Calculated properties

At the r2SCAN level, interstitial H in macedonite (PbTiO3) shows a net atomic charge of H from Bader analysis, defect charge state +1 of 0.55 e and a net atomic charge of H from Bader analysis, defect charge state -1 of -0.38 e.
At the HSE06 level, a Zr dopant on a Si site in β-Si3N4 (space group No. 176) (charge -1, spin 1/2, about Cs symmetry, nucleus: Si with 4 N at 1.72 to 1.76 Å, 3.58 Å from the atom with the most spin, mean of 2 alike) shows a Voronoi spin population of the atom of 0.004 electrons, an atomic s spin population ρs (PAW sphere) of 0.001 electrons and a PAW-sphere p spin population of the atom of 0.001 electrons.
At the r2SCAN level, the O-S pair, with O interstitial and S substituting off-center for Al, in Al (space group No. 225) (supercell of 108 sites, d(O–S) = 4.99 Å, no host neighbors in common, CN(O–Al) = 4, CN(S–Al) = 5) shows an off-centre shift of sulfur relative to its lattice site of 0.67 Å.
At the PBE0-D3(BJ) level, the gas-phase reaction [B(OSiMe3)3]2 → 2 B(OSiMe3)3 (remark: not checked against measurements; the dimer is a loose pair) shows an enthalpy change of dissociation at 298 K of 37.9 kJ mol⁻¹ and an entropy of reaction at 298 K and 1 bar of 210 J/(mol K).
At the transition-state theory on rev-vdW-DF2//r2SCAN+rVV10 level, the reaction Ru(tmm)(CO)3 → Ru(tmm)(CO)2* + CO* (Ru(tmm)(CO)3 = tricarbonyl(trimethylenemethane)ruthenium) at a full inhibitor layer of acetic acid (bound by AcOH → C2H3O2* + ½ H2; 7.4 per nm²), less one molecule per cell, on W (110), bare (1.48 nm² slab cell, gas phase at 10 Pa) (remark: not checked against measurements; a lower path may exist; an unconfirmed saddle; the inhibitors move aside, over an unknown barrier; with estimated vibrations) shows a common logarithm of the net per-site reaction rate in s⁻¹ at 150 °C, competition from other reactions ignored of -27.3, a common logarithm of the net per-site reaction rate in s⁻¹ at 250 °C, competition from other reactions ignored of -22.7 and a common logarithm of the net per-site reaction rate in s⁻¹ at 350 °C, competition from other reactions ignored of -19.5.
At the HSE06 ΔSCF level, a Zn atom (bonded to 4 O at 1.89 to 2.19 Å; 2.9 Å from the defect's centre; 0.4 Å into the amorphous InGa3Zn2O8 from the interface) at an O vacancy with added 2 H (charge +4; 1.1 Å into the amorphous Al2O3 from the interface) in a stack of a-Al2O3/a-InGa3Zn2O8 stack (remark: atoms' shifts narrowly missed their lab check; one small model of the interface; includes a wider rearrangement of the stack; atoms move off their sites; the passivant doesn't stay bonded at the defect) shows a ΔBE (Zn 2p, same atom, with defect minus without) of 1.44 eV.
According to r2SCAN, an O atom (bonded to 3 In and 1 Ga; 3.96 Å from the defect) at interstitial H (charge -1; as H on metal; nearest metals Zn at 1.6 Å, Zn at 1.9 Å, In at 2.5 Å, Zn at 2.7 Å and In at 2.8 Å) in a-InGaZnO4 (cooling rate 3 K/ps) (remark: not checked against measurements; a learned potential made the glass; usually not the lowest form at this charge; includes a lasting rearrangement of the glass; without the cell's charged background, about 0.2 eV higher per unit of positive charge; with the core hole its sign may differ) has an initial-state oxygen 1s core-electron binding energy minus its mean value in the film without defects of 0.38 eV and an initial-state O 1s core-level shift (CLS) from the same atom's binding energy in the pristine structure of -0.17 eV.
At the rev-vdW-DF2 level, the band of the Hf-O stretch of OH bonded to Hf (one mode per cell) at the reacting site before the step (O)2HfCl2* + H2O → (O)2HfCl(OH)* + HCl (earlier: HfCl4 binds at O-H and loses Cl as HCl, then the grafted group loses Cl as HCl to another O-H) on hydroxylated monoclinic HfO2(-111), with 2.3 terminal OH and 2.3 bridging OH per nm² (1.3 nm² cell) (remark: such values missed their lab check in r2SCAN+rVV10) shows a harmonic frequency of 565 cm-1.
According to scalar-relativistic CCSD(T), an isolated neutral He–Be atom pair (zero of energy at infinitely separated atoms, lowest electronic state obtained) (remark: not checked against measurements) has a two-body interaction energy at 0.6 Å separation of 24.88 eV, a two-body interaction energy at 0.7 Å separation of 15.09 eV, a two-body interaction energy at 0.8 Å separation of 9.495 eV, a two-body interaction energy at 0.9 Å separation of 6.272 eV, a two-body interaction energy at 1 Å separation of 4.391 eV and a two-body interaction energy at 1.1 Å separation of 3.267 eV.
According to r2SCAN-D4/SMD//B3LYP-D4 with no outer waters, the transformation of the [CdCl2(H2O)4] octahedron into the [CdCl2(H2O)3] trigonal bipyramid in water (spin multiplicity 1 for both) (liquid water as the balancing species) (remark: not checked against measurements) has a standard Gibbs energy difference (products − reactants) at 25 °C of -4.1 kJ mol⁻¹.
According to r2SCAN-D4//ωB97X-D3(BJ), the reaction C2H3(g) → C2H2(g) + H(g) (parent molecule: vinyl radical) (remark: not checked against measurements) has a bond strength (BDE, 0 K) of 1.81 eV.
At the LAK + defect scattering theory level, interstitial N in Ag (space group No. 225) shows a residual resistivity increase per at.% of defects, dilute limit of 9.25 μΩ cm per at.%.
At the HSE06-D3//r2SCAN+rVV10 level, HexSH adsorbed on Si(100)-(2×1), with one H on each dimer atom (adsorbed without dissociation, 0.85/nm²) (remark: not checked against measurements) shows an electronic adsorption energy ΔE_ads, exothermic negative of -0.57 eV.
At the r2SCAN (VASP) level, boron on a germanium site at a coherent twin boundary (CTB) on (111) in Ge (space group No. 227) (in the q = -1 charge state) (remark: not checked against measurements) shows a segregation energy at the site closest to the fault plane (negative = bound) of 0.072 eV and a segregation energy at the lowest-energy site near the fault (negative = bound) of 0.004 eV.
According to LAK on r2SCAN geometries, an O atom (bonded to 3 In and 1 Zn; 2.71 Å from the defect) at interstitial H (charge -1; as H on metal; nearest metals Zn at 1.9 Å, In at 1.9 Å, In at 2.1 Å, In at 3.2 Å and In at 3.3 Å) in amorphous indium gallium zinc oxide with an atomic ratio of In:Ga:Zn = 2:2:1 (remark: such values missed their lab check; a learned potential made the glass; usually not the lowest form at this charge) has a NQCC C_Q for ¹⁷O of 1.73 MHz.
According to rev-vdW-DF2//r2SCAN+rVV10, H2 adsorbed on methylated amorphous SiO2 (a model of SiOCH), with 2.8 Si-CH3 and 1.4 OH per nm², carrying the product of O-H* + Ru(C6H6)(chd) → O-Ru(C6H6)(chd·H)* (1.45 nm² cell) (remark: not checked against measurements; one patch of a glass that a learned potential made; the slab may have a lower form) has an energy change on adsorption of the intact molecule (negative if bound) of -0.07 eV.
At the HSE06-D3(BJ)//r2SCAN+rVV10 level, bis(tert-butylimido)bis(dimethylamido)molybdenum adsorbed on a full inhibitor layer of ethanol (bound by EtOH + OH* → C2H5O* + H2O; 5.4 per nm²), less one molecule per cell, on amorphous Al2O3 surface with an OH density of 7.2 nm⁻² (in-plane cell area 1.11 nm²) (remark: not checked against measurements; crowded by its periodic images; one patch of a glass that a learned potential made; the slab has a lower form) shows an energy change on adsorption of the intact molecule (negative if bound) of -1.11 eV.
According to r2SCAN+rVV10//rev-vdW-DF2, the reaction CH3Cl* → CH3* + Cl* on Rh(111) (remark: not checked against measurements; the slab's lower magnetic state isn't used) has an energy of reaction with all species adsorbed separately of -1.51 eV.
According to PBEsol ΔSCF on r2SCAN+rVV10 geometries, an O atom (bonded to Mo, and to Al of the surface) of intact adsorbed MoOCl4 on bare NiAl(110) (coverage 1.08 per nm²) (remark: not checked against measurements; may be in another magnetic state; at best metastable, as a reacted form is lower) has a ΔBE(O 1s) vs. O bonded to Mo in MoOCl4(g) (adsorbate-free surface work function Φ added) of -4.21 eV.
At the transition-state theory on ωB97M-V//r2SCAN+rVV10 level, the reaction O-H* + O-Ti(OiPr)3* → (O)2Ti(OiPr)2* + iPrOH (later ligand exchange; following O-H* + Ti(OiPr)4 → O-Ti(OiPr)3* + iPrOH; the grafted Ti is bonded to one O and one OH of the surface) on hydroxylated anatase TiO2(001) (4.7 terminal OH nm⁻²) (in-plane supercell area 1.28 nm²) (remark: r2SCAN+rVV10 missed its lab check on barriers; the products lie above the transition state) shows a log10(k/s⁻¹) at 100 °C of 11.2, a log10(k/s⁻¹) at 200 °C of 11.6, a log10(k/s⁻¹) at 300 °C of 11.8 and a log10(k/s⁻¹) at 400 °C of 12.0.
At the HSE06-D3(BJ)//r2SCAN+rVV10 level, the reaction [C4H9O3P]H* + Ru(EtCp)2 → [C4H9O3P]Ru(EtCp)* + EtCpH (Ru(EtCp)2 = bis(ethylcyclopentadienyl)ruthenium) at a full inhibitor layer of butylphosphonic acid (bound by BuPO3H2 + OH* → PC4H10O3* + H2O; 1.4 per nm²) on amorphous WO3 with 4.1 × 10¹⁴ OH/cm² (model of W native oxide) (in-plane cell area 1.46 nm²) (remark: not checked against measurements; its electronic state is in doubt; may be too low, as electrons probably enter the slab's coarsely sampled conduction band; one patch of a glass that a learned potential made) shows a TS energy relative to separated reactants of 1.97 eV, a transition-state energy relative to the adsorbed state of 3.00 eV, a reaction energy from the separated reactants to the adsorbed products of 0.84 eV and a net reaction energy with reactants and products at infinite separation of 1.88 eV.
According to LDA, Ga-substituted polar orthorhombic ZrO2 with Ga on 6.25% of cation sites and 1.56% of the O sites vacant to compensate it ((001) layer biaxially strained by -3%, one Zr30Ga2O63 quasirandom cell, no configurational averaging) (remark: not checked against measurements) has an orientationally averaged static dielectric constant, clamped cell of 26.6, an out-of-plane static dielectric constant at fixed strain of 35.1, a direction-averaged optical permittivity of 5.45, a clamped static relative permittivity along a (long axis) of 19.8, a constant-strain static dielectric constant, b-axis component of 24.8 and a static dielectric constant along the polar c axis at fixed strain of 35.1.
At the r2SCAN level, an H on metal at an O vacancy holding two H (charge +2) in amorphous oxide of In and Ga in the atomic ratio 1:1 (remark: such values missed their lab check, which had only other elements; a learned potential made the glass; some sites aren't minima in HSE06) shows a mean abs(C_Q) for ²H over 4 sites of 0.075 MHz, a smallest absolute ²H quadrupole coupling constant C_Q among 4 sites of 0.060 MHz, a largest ²H NMR quadrupolar coupling magnitude C_Q in a set of 4 sites of 0.082 MHz and a ²H NQCC (C_Q) magnitude scatter (1σ, N = 4 sites) of 0.010 MHz.
According to PBE0-D3(BJ)/SMD//B3LYP-D4, the aqueous cleavage of the Si-N bond of Si(NH2)3-NHSiH3 (a cluster model of silicon nitride) by acetic acid (associative pathway, 3 additional explicit waters, etchant concentration 1 mol/L) (remark: this method missed its lab check; in ωB97M-V/SMD it lies below a neighboring minimum, so is no barrier from that side) has a free energy of the H-transfer transition state TS4 relative to the isolated reactants at 25 °C of 19.0 kJ mol⁻¹ and a Gibbs free energy of TS5 (H transfer) relative to the separated reactants at 25 °C of 23.1 kJ mol⁻¹.
At the transition-state theory on ωB97M(2)//PBE0-D3(BJ) with Lindemann falloff level, the gas-phase reaction AlH(CH3)F → AlF + CH4 (remark: the same calculation in ωB97M-V missed its lab check on main-group rates) shows a log10(k_uni/s⁻¹) at 300 °C, 100 Pa N2 buffer gas of -19.4.
According to r2SCAN ΔSCF on r2SCAN+rVV10 geometries, a C atom (bonded to 2 H, O and C) of intact adsorbed BuOH on Ru(0001), with a quarter layer of O in hcp hollows (2×2) (coverage 0.99 per nm²) (remark: its lab check passed, but had no case like this) has an EB(C 1s) (EF = 0, calibrated to one experimental line) of 286.19 eV.
According to ωB97X-D3(BJ), the gas-phase protolysis Ir(acac)(CO)2 + HCl → IrCl(CO)2 + Hacac (Hacac: acetylacetone (enol), acac: acetylacetonate) has a new Ir–Cl bond length in the first product of 2.23 Å, a Mayer bond order of the new Ir-Cl bond in the first product of 0.98, a Hirshfeld charge of Ir in the first product of 0.11 e, a newly formed H–O bond distance in product 2 of 1.01 Å and a Mayer bond order of the second product's new hydrogen–oxygen bond of 0.86.
At the HSE06 level, Te_Se defect in a free-standing 2H-MoSe2 monolayer (remark: such sites, shapes and spins missed their lab check) shows a M_tot (spin only, q = 0) of 0.0 Bohr magnetons, a nearest-neighbour Te–Mo distance in charge state 0 of 2.69 Å and a Bader charge of the Te atom in charge state 0 of -0.19 e.
At the HSE06 level, a pair made of a Na dopant on a Zn site and interstitial H in ZnO (most stable geometry for each charge state) (remark: not checked against measurements) shows a relaxation volume of the defect with charge 0 of 9.4 Å^3, a formation energy sensitivity to equibiaxial tensile strain in the (001) plane for the defect with charge 0, ∂E_form/∂ε of -89 meV/%, a strain derivative of the defect formation energy for uniaxial stress along [100] (tensile strain positive), charge state 0, minimum over defect orientations of -33 meV/% and a highest slope of formation energy vs. tensile strain among defect orientations, uniaxial stress along [100], charge 0 of -21 meV/%.
According to PBEsol, Zr on Ta's site in rock-salt TaC (space group Fm-3m) (remark: not checked against measurements) has a relaxation volume ΔV_rel of 2.9 Å^3, a slope of the defect formation energy versus biaxial strain in the (001) plane (tensile positive) of -105 meV/% and a strain coefficient of the formation energy for uniaxial stress along [100], tension positive of -45 meV/%.
At the r2SCAN+rVV10 level, a stack of MoSe2, WSe2 and WSe2 (bottom to top) in AbA CaC BcB stacking (atomic planes listed from the bottom, A/B/C for anions, layers strained to share one in-plane unit cell) (remark: not checked against measurements) shows an interplanar spacing across the van der Waals gap between layers 1 and 2 from the bottom of 3.262 Å and an interplanar spacing across the van der Waals gap between layers 2 and 3 from the bottom of 3.278 Å.
At the r2SCAN ΔSCF on r2SCAN+rVV10 geometries level, an O atom (bonded to H and C, and to In of the surface) of intact adsorbed MeOH on bare (110) face of InP (coverage = 0.68/nm2) (remark: its lab check passed, but had no case like this) shows an O 1s core-level binding energy (CLBE, from the surface's pre-adsorption vacuum level, aligned to one measured peak) of 538.29 eV.